Within PBEsol ΔSCF on r2SCAN+rVV10 geometries, an S atom (bonded to H and C, and to Hf of the surface; donating an H bond to O) of intact adsorbed PhSH on hydroxylated monoclinic HfO₂(1̄11) surface (2.3 terminal OH/nm², 2.3 bridging OH/nm²) (0.76 nm⁻² coverage) (remark: its lab check passed, but had no case like this) is found to have a S 2p3/2 binding energy (referenced to the vacuum level of the adsorbate-free surface, calibrated to one measured line) of 168.30 eV.

An O atom (bonded to 3 Ga; to 1 In and 3 Ga without the defect; 3.55 Å from the defect) at an O vacancy (charge +2; the missing O was bonded to 1 In and 2 Ga; nearest metals Ga at 1.7 Å, Ga at 1.9 Å, In at 2.2 Å, In at 3.2 Å and Ga at 3.5 Å) in In-Ga-O in the amorphous phase (In:Ga at. ratio 1:2) was studied in DFT-r2SCAN (remark: such values missed their lab check; a learned potential made the glass), where its ¹⁷O QCC (C_Q) equals 4.92 MHz and its η (EFG) equals 0.55.

Within r2SCAN+rVV10, the reaction Si-O + H2O → Si-OH + H-O of one molecule with one Si-O bond in phosphosilicate glass (P/Si molar ratio 0.125, simulated as Si₃₂P₄O₇₄) (one representative site, d(Si–O) = 1.62 Å, ∠Si–O–Si = 137°, attacked Si bound to 4 O, leaving O to 2 Si) (remark: barely checked against measurements; the glass is a bond-switching model; probably about 0.2 eV too low, to judge by coupled cluster on molecules; includes a lasting rearrangement of the glass) is found to have a transition-state energy relative to the gas-phase molecule and pristine glass of 1.35 eV.

Within DFT-r2SCAN, Ge-doped β-Ga₂O₃ (C2/m, 1.67% of Ga sites substituted, 6.3×10²⁰ cm⁻³) (dopants: neutral and periodic, site neighbors: 4 O, lattice: undoped r2SCAN, site symmetry: m, SOC: off) (remark: the same calculation in HSE06 missed its lab check; another form is close in energy, and other methods may prefer it) is found to have a calculated energy gap change due to doping, between the band edges of host character of -0.049 eV.

A Ga atom (neighbours O at 1.87, 1.89, 1.93 and 1.94 Å; H at 1.81 Å; nearest metal In at 3.02 Å; 1.81 Å from the defect) at interstitial H (charge -1; as H on metal; nearest metals Ga at 1.8 Å, In at 1.8 Å, Zn at 2.5 Å, In at 2.8 Å and Ga at 2.8 Å) in amorphous phase of In-Ga-Zn-O with 4:2:3 cation stoichiometry was studied in LAK ΔSCF on r2SCAN geometries (remark: not checked against measurements; a learned potential made the glass; usually not the lowest form at this charge; without the cell's charged background, about 0.2 eV higher per unit of positive charge), where its Ga 2p core-level shift (CLS) from the mean Ga binding energy in the pristine film equals 0.07 eV.

Within TASK on r2SCAN geometries, Ge (Fd-3m) with Al on 0.781% of the Ge sites (3.4×10²⁰ cm⁻³) (periodic array of neutral dopants, at the undoped r2SCAN lattice, no spin-orbit coupling, conduction band edge taken at L) (remark: the same calculation in HSE06 missed its lab check) is found to have a doping-induced increase in optical bandgap of 0.432 eV, a hole optical effective mass of 0.252 m_e and an ω_p (unscreened) of 1.37 eV.

Within ωB97M-V//ωB97X-D3(BJ), the gas-phase electron-impact dissociative ionization e + FeCl(CO) → FeCl⁺ + CO + 2e (remark: not checked against measurements) is found to have a thermochemical onset at 0 K of 9.37 eV.

Within r2SCAN-D4/SMD//B3LYP-D4 with 12 explicit outer waters, the aqueous equilibrium [Ga(H2O)6]³⁺ + C2H4O7P2⁴⁻ ⇌ [Ga(C2H5O7P2)(OH)(H2O)2]⁻ + 3 H2O (ligand, in any protonation state: 1-hydroxyethane-1,1-diphosphonate) (remark: the same calculation in ωB97M-V/SMD missed its lab check; the method's mean absolute error on like measurements is 1.9 log units) is found to have a decadic logarithm of the complexation constant at 25 °C of 15.3.

Within dielectric-dependent range-separated hybrid r2SCAN, a coplanar S vacancy pair on neighbouring sites in free-standing 1T-PtS₂ monolayer (remark: such values missed their lab check) is found to have a trap level E_t − E_v (0/+1) of 0.93 eV, a trap depth E_c − E_t (0/+1) of 2.23 eV, a (+1/0) transition level referenced to vacuum of -6.34 eV, a trap level E_t − E_v (−1/0) of 2.37 eV, a trap depth E_c − E_t (−1/0) of 0.79 eV and a (0/-1) transition level referenced to vacuum of -4.89 eV.

An O atom (neighbours Zn at 1.87 Å (which has 4 O), Zn at 1.89 Å (4 O), In at 2.12 Å (5 O); 2.62 Å from the defect) at interstitial H (charge 0; as H on metal; nearest metals Zn at 1.7 Å, In at 2.4 Å, Zn at 2.7 Å, Zn at 3.0 Å and Zn at 3.8 Å) in InGaZnO₄ in a low-density amorphous state at 5.53 g/cm³ was studied in LAK on r2SCAN geometries (remark: a learned potential made the glass; the structure isn't a minimum in HSE06; this form is never the stable one in HSE06), where its oxygen-17 isotropic hyperfine coupling (HFC) equals -32.7 MHz, its principal value of A(¹⁷O) with the smallest magnitude equals -9.0 MHz, its ¹⁷O hyperfine principal value (intermediate in magnitude) equals -9.3 MHz and its ¹⁷O hyperfine coupling A_zz (largest-magnitude principal value) equals -79.9 MHz.

Within DFT-HSE06, Sn on Si's site next to interstitial Si in diamond cubic Si (space group Fd-3m) (charge +1, spin 1/2, about Cs symmetry, nucleus: Si with 4 Si at 2.35 to 2.44 Å and 1 Sn at 2.68 Å, 2.43 Å from the atom with the most spin, mean of 2 alike) (remark: this charge is never the stable one; the isotropic part lacks core polarization) is found to have an isotropic ²⁹Si hyperfine parameter A_iso of -38.2 MHz and a ²⁹Si anisotropic hyperfine parameter b (with A∥ = a + 2b) of -3.31 MHz.

Within DFT-r2SCAN, an O atom (bonded to 4 In; 2.78 Å from the defect) at interstitial H (charge -1; as H on metal; nearest metals In at 1.8 Å, In at 2.1 Å, In at 2.9 Å, In at 2.9 Å and In at 3.2 Å) in amorphous In-Ga-Zn oxide (In:Ga:Zn = 10:1:1) (remark: not checked against measurements; a learned potential made the glass; usually not the lowest form at this charge; without the cell's charged background, about 0.2 eV higher per unit of positive charge; with the core hole its sign may differ) is found to have an O 1s binding energy shift without final-state effects, relative to the O average in the defect-free film of 0.07 eV and an initial-state ΔBE(O 1s) vs. the same atom without the defect of 0.09 eV.

Within r2SCAN+rVV10, a surface Ir atom (bonded to 9 Ir, and to Cl of the adsorbate; 1.2 Å below the adsorbate-free surface's top heavy atom; one of 2 alike) beside intact adsorbed BCl3 on Ir(111) with a quarter monolayer of O adsorbed at fcc hollows in a (2×2) pattern (0.98 nm⁻² coverage) (remark: partly dissociated, with a bond stretched by over 18%; a bond of the surface opens) is found to have a shortest Ir-Ir bond distance of 2.67 angstrom, a largest bond length d(Ir–Ir) of 2.76 angstrom and a surface–adsorbate Ir–Cl bond length of 2.38 angstrom.

Within LAK on r2SCAN geometries, a Ga atom (bonded to 5 O at 1.84 to 2.31 Å) in amorphous phase of In-Ga-Zn-O with 2:2:1 cation stoichiometry (quenched sample no. 3, free of defects) (remark: such values missed their lab check; a learned potential made the glass) is found to have a ⁷¹Ga C_Q of -23.8 MHz.

The point defect Ag_Ti in rutile TiO₂ (space group P4₂/mnm) (net magnetization 0 μB (q = +1), 1 μB (q = 0)) was studied in DFT-r2SCAN (remark: the same atoms are lower as another defect; depends on the cell's size; this method missed its lab check), where its trap level E_t − E_v (0/+1) equals 0.24 eV and its trap depth E_c − E_t (0/+1) equals 1.97 eV.

tetragonal (P42/nmc) Hf₀.₅Zr₀.₅O₂ doped with 18.8 at.% Ti (cation basis) (stress-free, Hf₁₃Zr₁₃Ti₆O₆₄ SQS supercell, one configuration) was studied in DFT-r2SCAN (remark: the same calculation in r2SCAN+rVV10 missed its lab check; the tetragonal cell is distorted, and is tetragonal only on average), where its relative energy (polar Pca2_1 phase = 0) equals 6.1 meV per formula unit.

the gas-phase reaction Ru(CH2CHCH2)2(cod) → Ru(cyclo[CH2CH2CHCHCH2CHCHCH])(CH2CHCH2) + CH3CHCH2 (cod: 1,5-cyclooctadiene) was studied in ωB97M(2)//PBE0-D3(BJ) (remark: the same calculation in ωB97M-V missed its lab check on main-group barriers), where its activation enthalpy at 298 K (one step) equals 263.8 kJ mol⁻¹.

The etch step (*Ge)(*Si)GeCl2 + Cl2(g) → (*Ge)GeCl3 + *SiCl (Cl2 breaking the Ge-Si back bond; once the site has reacted with 1 Cl2) on chlorine-passivated Si₀.₅Ge₀.₅(100)-2×1 surface with a single Cl bonded to every dimer atom (at the Ge that starts bonded to Cl at 2.18, Cl at 2.27, Si at 2.44 and Ge at 2.52 Å, whose 2.44 Å bond breaks, 1.22 nm² cell) was studied in HSE06-D3(BJ)//r2SCAN+rVV10 (remark: includes the strain of a crowded layer; its k-points omit Γ, so the gap may be too wide; one random arrangement of the alloy), where its calculated initial thin-slab band gap including surface states equals 1.85 eV, its HOMO level of the slab before the etch step (E_vac = 0) equals -6.56 eV, its position of the slab's lowest empty level prior to reaction, with the vacuum level set to zero equals -4.71 eV, its calculated gap between the highest occupied and lowest unoccupied levels of the thin slab, surface states included, after the step and loss of any gaseous product equals 1.97 eV, its position of the slab's highest occupied electronic level after the step and loss of any gaseous product (vacuum level set to zero) equals -6.83 eV and its E_LUMO − E_vac of the slab (after the step, any gaseous product desorbed) equals -4.86 eV.

Within DFT-r2SCAN, an In atom (with a share of the trapped electrons; neighbours O at 2.21, 2.27, 2.36 and 2.41 Å; nearest metal Zn at 2.82 Å; 1.48 Å from the defect) at an O vacancy (charge 0; the missing O was bonded to 1 In and 3 Zn; nearest metals In at 1.5 Å, Zn at 1.7 Å, Zn at 2.4 Å, Zn at 2.4 Å and In at 3.4 Å) in In-Zn-O in the amorphous phase (In:Zn at. ratio 1:1) (remark: such values missed their lab check, which had only other elements; a learned potential made the glass) is found to have a ¹¹⁵In quadrupolar coupling constant C_Q of -199 MHz and a η (EFG) of 0.37.

the reaction CH3NCH2* → CH3NCH* + H* on Al-terminated Al3Ta(110) was studied in r2SCAN+rVV10//rev-vdW-DF2 (remark: the same calculation in rev-vdW-DF2 missed its lab check), where its activation energy from the adsorbed reactant equals 1.10 eV and its transition-state energy referenced to the vapor-phase reactant equals -0.55 eV.

dissociative electron attachment to gas-phase AlH₂(OH) producing AlH₂⁻ and OH was studied in ωB97M-V//ωB97X-D3(BJ) (remark: not checked against measurements), where its thermochemical onset at 0 K equals 4.48 eV.

Within HSE06 on r2SCAN+rVV10 geometries, t-phase Hf₀.₅Zr₀.₅O₂ (P42/nmc) with 6.25% Ca (cation-site basis) and 3.12% compensating O vacancies (O-site basis) (lattice-matched to the polar phase's (001) plane under +2% biaxial strain, own minimum-energy orientation, cation disorder from a single Hf₁₅Zr₁₅Ca₂O₆₂ SQS) (remark: not checked against measurements; the tetragonal cell is distorted, and is tetragonal only on average) is found to have a calculated band-gap energy (counting any defect levels) of 5.61 eV.

Within r2SCAN-D4//ωB97X-D3(BJ), the gas-phase reaction e + SiH₃Cl → SiH₂Cl + H⁺ + 2e (remark: not checked against measurements) is found to have a thermochemical onset at 0 K of 17.30 eV.

Within transition-state theory on rev-vdW-DF2//r2SCAN+rVV10, the reaction O-H* + B2H6 → O-B2H5* + H2 on dried amorphous SiO₂ surface exposing strained Si sites (free OH density 1.4 nm⁻²) (1.45 nm² periodic slab, gas held at 10 Pa) (remark: this method missed its lab check on sticking probabilities; one patch of a glass that a learned potential made; other bonds change too; the slab has a lower form; with estimated vibrations) is found to have a log10 of the site-normalized net reaction rate in s⁻¹ at 150 °C, with competing channels neglected of -8.1, a log10 of the site-normalized net reaction rate in s⁻¹ at 250 °C, with competing channels neglected of -6.3, a log10 of the site-normalized net reaction rate in s⁻¹ at 350 °C, with competing channels neglected of -5.1 and a log10 of the site-normalized net reaction rate in s⁻¹ at 450 °C, with competing channels neglected of -4.2.

Within LDA on PBEsol geometries, non-crystalline Rh₂₀Si₈₀ (melted and then quenched) (remark: a learned potential made the glass) is found to have a D(E_F) of 0.29 states/(eV atom).

Within transition-state theory on r2SCAN+rVV10 (no better than guessing on published processes), the initial uptake of MoO2Cl2 with no inhibitor on wurtzite CoO(0001) with 5.7 bridging OH per nm² (a model of cobalt's native oxide) versus amorphous HfO2 with 6.7 OH per nm² (precursor partial pressure 10 Pa) (remark: this method missed its lab check on sticking probabilities; first steps on ideal surfaces, not a film's selectivity; one patch of a glass that a learned potential made; this approach missed its lab check on selectivity; uptake on oxidised Co may be too high) is found to have an orders of magnitude in uptake-rate ratio, oxidized Co over HfO₂, at 250 °C of 0.0, an orders of magnitude in uptake-rate ratio, oxidized Co over HfO₂, at 400 °C of 0.0 and an orders of magnitude in uptake-rate ratio, oxidized Co over HfO₂, at 550 °C of 0.0.

Within r2SCAN+rVV10 with PBEsol's Born charges and ε∞, TiO₂:Ce (rutile, 3 Ce_Ti in 8 f.u.) (one quasi-random cell, stress-free, space group C2, the ideal rutile cell's axes a ≤ b, single domain at 0 K and fixed strain) (remark: this method missed its lab check; the cell is polar, so this may be a frozen ferroelectric's response; undoped rutile TiO2 comes out much too soft) is found to have a static relative permittivity ε_r (lowest principal value) of 30.0, a principal static dielectric constant ε_2 (ε_1 ≤ ε_2 ≤ ε_3) of 50.8 and a maximum principal static relative permittivity of 55.9.

Within rev-vdW-DF2, As in place of one Co atom 2.1 Å below the Al/Co-terminated CoAl(110) surface (remark: metastable, as a structure with a displaced host atom lies over 1 eV lower) is found to have a vertical position of As above the clean surface's outermost atoms of -1.57 angstrom, an As offset from the lattice site of 0.61 angstrom, a d_min(As–Co) of 2.39 angstrom, a d_min(As–Al) of 2.54 angstrom, a QTAIM charge of As of -1.06 e and a maximum displacement of the host atoms of 0.67 angstrom.

A surface Zr atom (bonded to 6 O, and to N of the adsorbate; 1.8 Å below the adsorbate-free surface's top heavy atom) beside intact adsorbed aniline on hydroxylated monoclinic ZrO₂(1̄11) surface (4.5 bridging OH/nm²) (0.75 nm⁻² coverage) was studied in r2SCAN+rVV10 (remark: a bond of the surface opens), where its min. Zr-O bond distance equals 2.08 angstrom, its longest Zr–O bond length equals 2.22 angstrom and its surface–adsorbate Zr–N bond length equals 2.44 angstrom.

Within DFT-r2SCAN, a Ga atom (bonded to 4 O; 2.76 Å from the defect) at an O vacancy holding one H (charge +1; as H on metal; the missing O was bonded to 3 Ga; nearest metals Ga at 1.8 Å, Ga at 2.2 Å, Ga at 2.3 Å, Ga at 2.8 Å and Ga at 3.4 Å) in In-Ga-O in the amorphous phase (In:Ga at. ratio 1:5) (remark: such values missed their lab check; a learned potential made the glass) is found to have a ⁷¹Ga C_Q of 21.3 MHz and a η (EFG) of 0.50.

Within r2SCAN+rVV10, monoclinic (P21/c) Hf0.5Zr0.5O2 with Ge on 6.25% of the cation sites and Ti on 6.25% of the cation sites (stress-free, one quasi-random Hf14Zr14Ge2Ti2O64 cell) is found to have a mean Bader charge on Ge atoms of 2.51 e, a mean Bader charge on Hf atoms of 2.72 e, a mean Bader charge on Zr atoms of 2.68 e, a mean Bader charge on Ti atoms of 2.36 e and a mean Bader charge on O atoms of -1.33 e.

the Cr–Hf pair (neutral atoms, isolated) (most stable electronic state found, E = 0 for the dissociated atoms) was studied in scalar-relativistic LDA (remark: not checked against measurements; lacks spin-orbit coupling, which matters here), where its pair potential V(r) at r = 1.6 Å equals 0.575 eV, its pair potential V(r) at r = 1.8 Å equals -2.552 eV and its pair potential V(r) at r = 2 Å equals -3.088 eV.